Calculated properties

N vacancy close to the GaN(1-100)/SiO2 interface, 0.5 angstroms inside the GaN from interface 1; r²SCAN (remark: one site in one model; shallow levels aren't counted; the defect moves or rebonds away from this site; includes a wider rearrangement of the stack; the carrier is trapped on other atoms nearby); stable charge state for the Fermi level at the GaN conduction band minimum: 0.00 e